Simulation summary

rock-salt titanium(III) nitride was studied in DFT-r2SCAN (remark: without LO-TO splitting), where its highest optical phonon frequency at Γ equals 520 cm^-1. Within DFT-r2SCAN, HfTiRu2O8 in P2/m is found to have a shortest Ti–neighbor distance in the first coordination shell of 1.984 Å and a d_max from Ti to its first coordination shell of 1.989 Å.